Computed values

trigonal Ni2LaMgAs2 (11-20) surface (P-3m1), thickness t = 8.2 Å by PBEsol -> work function 3.85 eV
hexagonal Mo2HfN3 (P6322), neutral Hf on the Mo site (Hf(Mo)) (site 2 of 2), pure-element reservoirs, 36-atom supercell by r2SCAN (remark: doubtful) -> E_form -1.99 eV
tetragonal Nb2ZrN (101) surface (P4/nmm), thickness t = 9.4 Å by r2SCAN -> surface energy per unit area 2.46 J m⁻²
tetragonal Ir4Ru (110) surface (I4/m), thickness t = 8.5 Å by MACE-MPA-0 (machine-learned potential) -> surface energy per unit area 3.10 J m⁻²